First-principles data

MACE-MPA-0+D3(BJ) (machine-learned potential) predicts that Cu2CdSiTeS3 (space group Cm) has an E_form of -0.43 eV/atom.
PET-MAD-S 1.6 (machine-learned potential) gives trigonal ordered PbGe₀.₅Si₄.₅ (space group P3m1) an E_form of 0.24 eV/atom.
PET-OMAD-S (machine-learned potential) gives monoclinic Nb₂Mo₄IrGa (space group Pm) an E_form of -0.23 eV/atom.
r2SCAN meta-GGA gives tetragonal K₃VO₈ (space group I4̄2m) an E_form of -1.43 eV/atom.